{"compound": "trigonal PbZnTe2", "space_group": "P3m1, No. 156", "method": "rVV10", "wavenumber of the lowest-lying optical phonon at the Brillouin zone centre (negative if imaginary) [cm-1]": 16.41}
{"compound": "rhombohedral Ga5In2As4Sb3", "space_group": "R3m, No. 160", "method": "r²SCAN", "formation energy from the elements [eV per atom]": -0.3}